In experiments on CoSb (P63/mmc), the formation enthalpy is -41.8 kJ/mol (γ). At the DFT (PBE) level, NiAs-type CoSb (P63/mmc) shows a formation energy of -0.14 eV per atom.
According to r2SCAN meta-GGA, ordered Mg0.5Cd0.5P4 (No. 2) has a density of 3.16 g/cm³, an energy above competing phases of 1 meV/atom and a cohesive energy of 3.26 eV/atom.